Crystal	Functional	Remark	Result
P-4m2 InGaP2(112) [zincblende (110)] on P-4m2 Ga2AsP(112) [zincblende (110)], fit 2	r2SCAN+rVV10 with HSE06 band edges	not checked against measurements	VBM of InGaP<sub>2</sub> relative to Ga<sub>2</sub>AsP -0.18 eV; CBM of InGaP<sub>2</sub> relative to Ga<sub>2</sub>AsP -0.16 eV
CuZn(110)/PtSi(210)	r2SCAN+rVV10	-	reversible work per unit area to separate the interface into two free surfaces 2.45 J/m²; metal–substrate work of adhesion W<sub>a</sub> (not exceeding 2σ_metal) 2.45 J/m²; Young's contact angle 59 °; interfacial distance 1.58 Å
Zr<sub>2</sub>Rh contact on 3C-SiC(110)	r2SCAN	-	interface energy E<sub>int</sub> 1.27 J/m²
HfGe2 on Si(110)	r2SCAN with HSE06 band edges	-	n-type SBH 0.44 eV; p-type SBH 0.68 eV
Mo<sub>5</sub>Si<sub>3</sub> contact on AlN(10-10)	r2SCAN with HSE06 band edges	this method failed its lab check	n-type SBH 2.44 eV; p-type SBH 3.16 eV
Fm-3m CoSi2(111) on R-3m HgIn(01-12)	r2SCAN+rVV10	-	work per unit area to separate the interface into two free surfaces 1.55 J/m²; minimum interfacial distance 2.62 Å; contact potential difference Φ(CoSi<sub>2</sub>) − Φ(HgIn) 1.20 eV
trigonal NiTe<sub>2</sub>(0001) on rhombohedral Pt<sub>2</sub>Te<sub>3</sub>(0001)	r2SCAN+rVV10	-	work per unit area to separate the interface into two free surfaces 0.58 J/m²; minimum interfacial distance 3.47 Å; contact potential difference Φ(NiTe<sub>2</sub>) − Φ(Pt<sub>2</sub>Te<sub>3</sub>) 0.02 eV
Rh<sub>2</sub>Si contact on GaAs(001)	r2SCAN	-	interface energy E<sub>int</sub> 1.17 J/m²
bilayer with ZrNI on top of MoSi<sub>2</sub>N<sub>4</sub>	r2SCAN+rVV10 with HSE06 band edges	this method failed a lab check: barrier for holes	VBM of MoSi<sub>2</sub>N<sub>4</sub> relative to ZrNI -0.627 eV
Tl contact on AlGaAs<sub>2</sub>(001)	r2SCAN	-	interface energy E<sub>int</sub> 0.69 J/m²
β-(Al<sub>x</sub>Ga<sub>1−x</sub>)<sub>2</sub>O<sub>3</sub> (x = 0.125)–β-Al<sub>0.5</sub>In<sub>0.25</sub>Ga<sub>1.25</sub>O<sub>3</sub> heterointerface, pseudomorphic on β-Ga<sub>2</sub>O<sub>3</sub>(010)	a dielectric-dependent hybrid with spin–orbit coupling	this method failed a lab check: barrier for holes	VBM of β-Al<sub>0.25</sub>Ga<sub>1.75</sub>O<sub>3</sub> relative to β-Al<sub>0.5</sub>In<sub>0.25</sub>Ga<sub>1.25</sub>O<sub>3</sub> -0.069 eV
P42/mnm IrO2(100) on P63/mmc Ti2GaC(10-10)	r2SCAN+rVV10	-	work per unit area to separate the interface into two free surfaces 4.20 J/m²; minimum interfacial distance 1.87 Å; contact potential difference Φ(IrO<sub>2</sub>) − Φ(Ti<sub>2</sub>GaC) 1.98 eV
crystalline W3MoN4 on amorphous HfO2 with 4.5 O/nm² between them	r2SCAN	a learned potential made the glass	Φ<sub>m</sub> of the separated electrode 5.913 eV
Mo(110)/Ni<sub>2</sub>Si(100)	r2SCAN+rVV10	-	reversible work per unit area to separate the interface into two free surfaces 4.32 J/m²; metal–substrate work of adhesion W<sub>a</sub> (not exceeding 2σ_metal) 4.32 J/m²; Young's contact angle 74 °; interfacial distance 1.79 Å
amorphous SiO2/largely crystalline HfO2 with an oxide layer of 75% V and 25% Mg	r2SCAN with HSE06's opening	a learned potential made the glass	calculated slab band gap 2.963 eV
HfGe contact on InAlAs<sub>2</sub>(110)	r2SCAN with HSE06 band edges	this method failed its lab check	n-type SBH 0.27 eV; p-type SBH 1.09 eV
hexagonal NbAu<sub>2</sub>(11-20) deposited on Ruddlesden-Popper Ca<sub>3</sub>Ti<sub>2</sub>O<sub>7</sub>(100)	r2SCAN+rVV10 with HSE06 band edges	this method failed a lab check: a barrier's change between two metals on one substrate	n-type SBH 0.78 eV; p-type SBH 3.26 eV
rock-salt HoAs(100) deposited on rhombohedral Al<sub>4</sub>C<sub>3</sub>(0001)	r2SCAN+rVV10 with HSE06 band edges	this method failed a lab check: a barrier's change between two metals on one substrate; 4f levels left out	n-type SBH 1.20 eV; p-type SBH 0.94 eV
NiGe contact on Ga<sub>2</sub>AsSb(110)	r2SCAN	-	interface energy E<sub>int</sub> 0.86 J/m²
tetragonal CuInSe<sub>2</sub>(110)/cubic InP(110) heterojunction	r2SCAN+rVV10	-	VBM of CuInSe<sub>2</sub> relative to InP 0.54 eV
GaP–In<sub>0.0625</sub>Al<sub>0.9375</sub>As<sub>0.5625</sub>P<sub>0.4375</sub> heterointerface, pseudomorphic on GaP(001)	HSE06 with spin–orbit coupling	-	CBM of In<sub>0.0625</sub>Al<sub>0.9375</sub>As<sub>0.5625</sub>P<sub>0.4375</sub> relative to GaP -0.524 eV; VBM of GaP relative to In<sub>0.0625</sub>Al<sub>0.9375</sub>As<sub>0.5625</sub>P<sub>0.4375</sub> 0.073 eV; calculated energy gap of GaP 2.218 eV; calculated energy gap of In<sub>0.0625</sub>Al<sub>0.9375</sub>As<sub>0.5625</sub>P<sub>0.4375</sub> 1.767 eV
TaSi<sub>2</sub> contact on AlN(0001)	r2SCAN with HSE06 band edges	this method failed its lab check	n-type SBH 2.50 eV; p-type SBH 3.11 eV
amorphous Sc0.7Hf0.3O1.65 on monolayer WS2	r2SCAN with hybrid band edges	a learned potential made the glass; this method failed its lab check	electron barrier height 2.224 eV; hole barrier height 1.654 eV
hcp Er(0001) deposited on hexagonal AlN(0001)A	r2SCAN+rVV10 with HSE06 band edges	this method failed a lab check: a barrier's change between two metals on one substrate; 4f levels left out	n-type SBH 2.88 eV; p-type SBH 2.76 eV
orthorhombic FeAl<sub>6</sub>(111) on zircon-type TaBO<sub>4</sub>(110)	r2SCAN+rVV10	-	minimum interfacial distance 1.78 Å; interfacial dipole energy -0.83 eV
Fm-3m ZrN(100) on P21/c NdPO4(010)	r2SCAN+rVV10	-	minimum interfacial distance 2.26 Å; interfacial dipole energy -0.40 eV
SiO<sub>2</sub>–MnTa interface	r2SCAN with HSE06 band edges	a learned potential made the glass; doubtful	p-type SBH 5.116 eV
Nb<sub>3</sub>Pt contact on 6H-SiC(000-1)	r2SCAN	-	interface energy E<sub>int</sub> 1.57 J/m²
Pm-3m FeRh(110) on R-3m CdCN2(01-12)	r2SCAN+rVV10 with HSE06 band edges	this method failed a lab check: a barrier's change between two metals on one substrate	n-type SBH 1.56 eV; p-type SBH 2.04 eV
orthorhombic Co<sub>2</sub>Si(100) on cubic C(100)	r2SCAN+rVV10	this method failed a lab check: work of separation	work per unit area to separate the interface into two free surfaces 4.68 J/m²
Rh(111)/MgO(110)	r2SCAN+rVV10	this method failed a lab check: a work of adhesion's change between two substrates	reversible work per unit area to separate the interface into two free surfaces 2.27 J/m²; metal–substrate work of adhesion W<sub>a</sub> (not exceeding 2σ_metal) 2.27 J/m²; Young's contact angle 99 °
cubic InP(100)/cubic SrTiO<sub>3</sub>(100) heterojunction	r2SCAN+rVV10 with HSE06 band edges	-	VBM of InP relative to SrTiO<sub>3</sub> 2.63 eV; CBM of InP relative to SrTiO<sub>3</sub> 0.68 eV